At the r²SCAN level, BrClI₂In₄ (space group Cm, #8) (at 1.5 GPa) shows a calculated band gap E_g of 1.2 eV.

At the PBE level, Y2GaInN4 (space group R3m) (on the lattice of Y2ScInN4) shows a calculated band gap E_g of 1.0 eV.

According to AM05, orthorhombic BiF₃ has a calculated band gap E_g of 5.1 eV.

According to SCAN, Al₂GaInO₆ (space group Cm, #8) has a calculated band gap E_g of 3.2 eV.

According to MS2, CoIrNi₂Si₈ (space group P2/m, #10) has a calculated band gap E_g of 0.0 eV.

At the MS2 level, NbO₈TaTi₂ (space group C2/m, #12) shows a calculated band gap E_g of 0.0 eV.

At the PBEsol level, W2GeSi3 (space group C2/m) shows a calculated band gap E_g of 0.0 eV.

At the PBEsol level, Au₂S (space group Pn3̄m, #224) (at 6 GPa) shows a calculated band gap E_g of 1.7 eV.

At the HSE06 level, a freestanding sheet of AsFPt (+1.5% uniaxial strain in its plane, at right angles to a shortest lattice vector) shows a calculated band gap E_g of 2.7 eV.

At the r²SCAN level, BrClMg₄Sb₂ (space group P2/m, #10) (remark: doubtful: the cells may differ in a second way, such as a distortion that only some of them made, so their differences needn't come from the stated change) shows a calculated band gap E_g of 1.6 eV.

At the r²SCAN level, CdAgPO4 (space group Cmcm) shows a calculated band gap E_g of 1.4 eV.

Measurements on unstrained RhTe2 (pyrite type, Pa-3) find a band gap of 0 eV (a metal, no gap). According to PBE, CdI2-type RhTe₂ (+2.4% biaxial strain in the (0001) plane, other dimensions held) has a calculated band gap E_g of 0.0 eV.